Simulation summary

According to r2SCAN, a Ga atom (neighbours O at 1.83, 1.87, 1.87 and 1.92 Å; nearest metal In at 2.94 Å; 2.84 Å from the defect) at an O vacancy holding two H (charge +1; as two H on metals; the missing O was bonded to 1 In, 1 Ga and 1 Zn; nearest metals Zn at 1.7 Å, Ga at 2.0 Å, In at 2.3 Å, Ga at 2.8 Å and Zn at 3.6 Å) in amorphous 2:1:1 indium-gallium-zinc oxide (remark: a learned potential made the glass; the structure isn't a minimum in HSE06; this method's Ga and In couplings were 30 to 70% too small in two measured radicals; the isotropic part lacks core polarization; this form is never the stable one in HSE06) has an a_iso for ⁶⁹Ga of -28.2 MHz, a principal ⁶⁹Ga hyperfine coupling constant of smallest magnitude of -27.6 MHz, a ⁶⁹Ga hyperfine principal value (intermediate in magnitude) of -28.1 MHz and a largest-magnitude principal value of the ⁶⁹Ga hyperfine tensor of -28.8 MHz.
According to r2SCAN, a Ga atom (neighbours O at 1.85, 1.86 and 1.92 Å; nearest metal In at 3.16 Å; 1.8 Å from the defect) with the most spin in its sphere at an O vacancy (charge +1; the missing O was bonded to 2 In and 1 Ga; nearest metals Ga at 1.8 Å, In at 2.5 Å, In at 2.6 Å, Ga at 2.9 Å and In at 3.6 Å) in a-InGaO (In:Ga = 3:1) (remark: not checked against measurements; a learned potential made the glass; it may ionize in a larger cell; this method's Ga and In couplings were 30 to 70% too small in two measured radicals; the isotropic part lacks core polarization; this form is never the stable one in HSE06) has an a_iso for ⁶⁹Ga of 2199 MHz, a principal ⁶⁹Ga hyperfine coupling constant of smallest magnitude of 2129 MHz, a ⁶⁹Ga hyperfine principal value (intermediate in magnitude) of 2131 MHz and a largest-magnitude principal value of the ⁶⁹Ga hyperfine tensor of 2338 MHz.
At the r2SCAN level, a Ga atom (neighbours O at 1.81, 1.83, 1.87 and 1.90 Å; nearest metal Zn at 3.04 Å; 4.14 Å from the defect) at an O vacancy (charge +1; the missing O was bonded to 1 In, 1 Ga and 1 Zn; nearest metals Ga at 1.7 Å, Zn at 2.0 Å, In at 2.5 Å, Ga at 3.1 Å and In at 3.4 Å) in amorphous In-Ga-Zn oxide (In:Ga:Zn = 1:3:2) (remark: not checked against measurements; a learned potential made the glass; this method's Ga and In couplings were 30 to 70% too small in two measured radicals; the isotropic part lacks core polarization; this form is never the stable one in HSE06) shows an a_iso for ⁶⁹Ga of 57.3 MHz, a principal ⁶⁹Ga hyperfine coupling constant of smallest magnitude of 53.1 MHz, a ⁶⁹Ga hyperfine principal value (intermediate in magnitude) of 53.4 MHz and a largest-magnitude principal value of the ⁶⁹Ga hyperfine tensor of 65.3 MHz.
According to LAK on r²SCAN geometries, a Ga atom (neighbours O at 1.92, 1.96, 1.98, 2.00, 2.00 and 2.05 Å; nearest metal Ga at 2.86 Å; 4.53 Å from the defect) at an O vacancy (charge +1; the missing O was bonded to 2 In and 1 Ga; nearest metals Ga at 1.9 Å, In at 2.1 Å, In at 2.7 Å, Ga at 3.5 Å and Ga at 3.5 Å) in amorphous In-Ga oxide (In:Ga = 1:2) (remark: not checked against measurements; a learned potential made the glass; the isotropic part lacks core polarization; this form is never the stable one in HSE06) has an a_iso for ⁶⁹Ga of 26.4 MHz, a principal ⁶⁹Ga hyperfine coupling constant of smallest magnitude of 25.4 MHz, a ⁶⁹Ga hyperfine principal value (intermediate in magnitude) of 25.6 MHz and a largest-magnitude principal value of the ⁶⁹Ga hyperfine tensor of 28.1 MHz.